DFT results

Q: What does LDA give for ZnCdHgO3 in C2/m (remark: doubtful: it includes the strain energy of another functional's geometry)?
A: The alloy formation enthalpy from the R-3m parent compounds Cd2HgO3 and Zn2HgO3 is 33.91 meV atom⁻¹.